crystal, case, theory, remark, result
clean (100) surface of TiN, "reaction SiH2I2 → SiH2I* + I*, cell footprint 1.16 nm², gas pressure set to 10 Pa", transition-state theory on r2SCAN+rVV10, "this method missed its lab check on sticking probabilities; no saddle was found; the product can fall back, so it assumes a further step that takes 1 s", "log₁₀ of the net reaction rate per surface site (s⁻¹) at 150 °C, side reactions ignored -1.5; log₁₀ of the net reaction rate per surface site (s⁻¹) at 250 °C, side reactions ignored -1.3; log₁₀ of the net reaction rate per surface site (s⁻¹) at 350 °C, side reactions ignored -1.2; log₁₀ of the net reaction rate per surface site (s⁻¹) at 450 °C, side reactions ignored -1.1"
"wurtzite-structure (B4) CoO(0001) with 5.7 bridging OH per nm², standing in for the native oxide of cobalt", "reaction HfCl4 → HfCl3* + Cl* at a full inhibitor layer of aniline (bound by aniline + OH* → C6H6N* + H2O; 3.6 per nm²), cell footprint 1.40 nm², gas pressure set to 10 Pa", transition-state theory on optB88-vdW//r2SCAN+rVV10, "not checked against measurements; from a constrained structure, not a true saddle; other bonds change too; the constraint may raise the top; this method nearly closes the oxide's gap; with estimated vibrations", "log₁₀ of the net reaction rate per surface site (s⁻¹) at 150 °C, side reactions ignored 4.1; log₁₀ of the net reaction rate per surface site (s⁻¹) at 250 °C, side reactions ignored 4.0; log₁₀ of the net reaction rate per surface site (s⁻¹) at 350 °C, side reactions ignored 3.8"